Calculated properties

Task: estimate the HSE06 hybrid DFT result for the Cs₂PdH₄ (100) surface (P4₂/mnm) (12.2 Å thin film).
Answer: surface energy σ 0.16 J m⁻²

Task: estimate the DFT (PBEsol) result for the point defect V_Cl× in PbFCl-type yttrium oxychloride (24-atom simulation cell).
Answer: total spin moment ms of the cell 1 μ_B and largest on-site spin moment 0.068 μ_B

Task: estimate the HSE06 hybrid DFT result for RbKSrCr₂O₈ (R3m).
Answer: ρ 3.583 g/cm^3, mean nearest-neighbor separation 1.864 Å, cell parameter a 5.745 Å, unit-cell parameter c 21.61 Å, average distance between K and its 10 nearest neighbours 2.978 Å and average distance between Rb and its 10 nearest neighbours 2.982 Å

Task: estimate the r2SCAN meta-GGA result for the ordered Cd₀.₆Zn₀.₄Te (100) surface (I4̄m2) (6.7 Å thin film).
Answer: ionisation energy 5.40 eV

Q: What does DFT (PBEsol) give for the (110) surface of TiNi4Al5 (P4/mmm) (4.0 Å film)?
A: The N(E) within ~0.2 eV of EF is 0.624 states/eV per atom, the spin polarization P close to the Fermi level is 4.52 % and the largest on-site spin moment is 0.631 μ_B.

Q: What does rVV10 give for a free-standing 2D crystal of Ti₂Pt₃S₅Se₅ (Cm) (1L)?
A: The ΔEf is -0.63 eV atom⁻¹.

Q: What does r2SCAN meta-GGA give for a (001) film of La3Pt3P2 (about 8 Å thick (on the ordered crystal's own axes), with Pd for the outermost Pt)?
A: The workfunction is 3.46 eV.

Task: estimate the DFT (PBEsol) result for the WCrFeAl (110) surface (F4̄3m) (6.2 Å thin film).
Answer: workfunction 4.90 eV

Task: estimate the DFT (PBEsol) result for Ga substituting for Zn (site 1 of 3) in YbZn11 (I41/amd) (1 in 22).
Answer: N(E) within ~0.4 eV of EF 0.790 states/eV per atom

Q: What does r2SCAN+D3(BJ) give for ZrPt2S2Se4 (Cm)?
A: The cell parameter a is 18.36 Å, the unit-cell parameter b is 3.681 Å, the unit-cell parameter c is 5.824 Å and the lattice angle β of the conventional cell is 91.19 °.

Q: What does MGGAC give for MgZrGa₂ (P4/mmm)?
A: The N(E) within ~0.4 eV of EF is 0.284 states/eV per atom.

Task: estimate the r2SCAN meta-GGA result for a (100)-oriented slab of ZrVSb (about 8 Å thick, orientation given in the ordered crystal's axes, with phosphorus in place of the outermost antimony) (remark: doubtful).
Answer: spin polarization P close to the Fermi level 0.55 % and largest on-site spin moment 2.453 μ_B

Task: estimate the r2SCAN meta-GGA result for the point defect V_N× (site 4 of 5) in Ga₆N₅As (Cm) (24-atom simulation cell).
Answer: mean radial displacement of the defect's first coordination shell (positive outward) -0.041 Å and largest atomic shift in the host crystal 0.314 Å

Q: What does BLYP give for the point defect V_Ir× in YIrZn₄ (F4̄3m) (24-atom simulation cell) (remark: doubtful: the moment doesn't fit the electron count, so bands are partly filled on this k-mesh)?
A: The total spin moment ms of the cell is 0.821 μ_B and the largest on-site spin moment is 0.055 μ_B.

Task: estimate the optPBE-vdW result for a free-standing 2D crystal of TeSe₂ (R3̄m) (5 layers thick).
Answer: cleavage energy Ecl 0.34 J m⁻²

Task: estimate the PET-OMat-S (machine-learned potential) result for the point defect Si_Cr in cubic Laves phase TiCr₂ (site fraction 1/16).
Answer: ΔE_sub -1.32 eV

Task: estimate the HSE06 hybrid DFT result for the Mg₃LaY₂Ir₃ (010) surface (Amm2) (12.5 Å thin film).
Answer: workfunction 2.99 eV

Q: What does HSE06 hybrid DFT give for a neutral Sb vacancy in K3Ag3Sb2 (R-3m) (32-atom cell)?
A: The calculated largest energy gap near the Fermi level is 1.325 eV and the calculated energy separation between the highest filled and lowest empty states is 0.000 eV.

Task: estimate the r2SCAN meta-GGA result for Al substituting for Zn in Ti2ZnN (P63/mmc) (1 in 8).
Answer: cell parameter a 3.004 Å, unit-cell parameter c 13.34 Å, ⟨dNN⟩ (dopant site, 12-fold coordination) 2.912 Å and relative change in mean atomic volume 0.159 %

Task: estimate the r2SCAN-L result for Ag substituting for Be in BeHgS2 (I-42d) (1 in 8) (remark: doubtful: it includes the strain energy of another functional's geometry).
Answer: ΔE_sub 3.08 eV

Q: What does r2SCAN+D4 give for the Mg₂Zn₃Al₂ (010) surface (C2/m) (10.2 Å thin film)?
A: The surface energy σ is 1.07 J m⁻².

Task: estimate the SevenNet-l3i5+D3(BJ) (machine-learned potential) result for Cs₂AgCoI₆ (P3̄m1).
Answer: bulk elastic modulus 13 GPa

Task: estimate the HSE06 hybrid DFT result for the Zr₂PbC (112̄0) surface (P6₃/mmc) (5.1 Å thin film) (remark: doubtful).
Answer: N(E) within ~0.2 eV of EF 0.483 states/eV per atom

Q: What does DFT (PBEsol) give for Ba₄PI₅ (C2/m)?
A: The lowest zone-centre optic mode frequency (negative when imaginary) is 16.35 cm-1.